DFT results

## trigonal NiZnGa₂ (No. 164), under an applied pressure of 6 GPa
r²SCAN results
density of states at the Fermi level: 0.446 states/eV per atom
Fermi-surface average of vF: 8.780 10⁵ m/s

## orthorhombic AuAgHg₂ (No. 25), ε_biax = -2.25% in the (001) plane
r²SCAN results
density of states at the Fermi level: 0.312 states/eV per atom

## monoclinic CSi₂ (No. 12), ε_biax = -0.8% in the (100) plane
PBE results
density of states at the Fermi level: 0.206 states/eV per atom
strain-induced change in total energy: 1.424 meV per atom
average in-plane stress (tensile positive): -2.081 GPa

## cubic Tl₂HgBiF₆ (No. 225)
revTPSS results
density of states at the Fermi level: 0.274 states/eV per atom

## Pd2AuAg (C2/m), at 5 GPa
vdW-DF-cx results
density of states at the Fermi level: 0.520 states/eV per atom
Fermi-surface average of vF: 5.667 10⁵ m/s

## rhombohedral TaZrSi₂ (No. 166), ε_biax = +1% in the (0001) plane
WC results
density of states at the Fermi level: 0.585 states/eV per atom

## rhombohedral In₂TeS (No. 166)
RPBE results
density of states at the Fermi level: 0.513 states/eV per atom
Fermi-surface average of vF: 7.699 10⁵ m/s

## tetragonal MgCoNi₂C (No. 123)
r²SCAN results
density of states at the Fermi level: 0.615 states/eV per atom